With DFT-PBEsol, we obtain for zircon-type YVO4 (temperature: 600) a maximum directional κ_lat at T = 600 K from the phonon BTE with PBEsol force constants of 5.27 W/(m·K), a PBEsol-BTE mean phonon thermal conductivity at 600 K neglecting phonon-isotope scattering of 4.21 W/(m·K), a four-phonon scattering fraction for heat-carrying phonons at 600 K (BTE, PBEsol) of 15.4 %, a Λ50 (PBEsol phonon BTE, 600 K) of 10.0 nm, a phonon thermal conductivity in the a direction at 600 K from the BTE with PBEsol force constants of 3.68 W/(m·K) and a lattice thermal conductivity along the b axis at 600 K from the Boltzmann transport equation with PBEsol of 3.68 W/(m·K).